According to DFT-r2SCAN, Cl replacing O in the TaN(001) / a-Al₂O₃ / TaN(001) stack with 4.8 O atoms per nm² in excess (2.0 Å from the electrode's outer plane at interface 1, at a site bonded to 2 Al + 1 Ta, 8.0×10¹³ per cm²) (remark: one site in one model; only its sign was checked against measurements) has a shift of the electron barrier (positive if the effective work function rises) of -0.15 eV. According to DFT-PBEsol, a (110) superlattice of rock-salt MgO and CaO (1 and 1 cation planes in turn, stress-free, space group P4/mmm, pseudocubic axes a ≤ b) (remark: the same calculation in PBEsol on the r2SCAN+rVV10 structure missed its lab check) has an optical permittivity along a of 3.72, an optical permittivity along b of 3.72 and an optical permittivity along c of 3.68.